First-principles data

- NO adsorbed on Rh(211): r2SCAN+rVV10//rev-vdW-DF2 (remark: the same calculation in rev-vdW-DF2 missed its lab check on binding energies; the slab's lower magnetic state isn't used) free energy of adsorption with harmonic vibrational contributions at 200 °C and 10 Pa -1.73 eV, free energy of adsorption with harmonic vibrational contributions at 300 °C and 10 Pa -1.49 eV, free energy of adsorption with harmonic vibrational contributions at 400 °C and 10 Pa -1.25 eV